{"compound": "Si_Sc substitution at the Σ5 (210)[001] STGB in Cu3Au-type Al3Sc", "system": "boundary loaded with 0.89 solute atoms per nm²", "method": "RPBE", "remark": "not checked against measurements", "ΔE_seg, most stable site, referenced to the like site in bulk Al3Sc (negative for binding) [eV]": -1.05}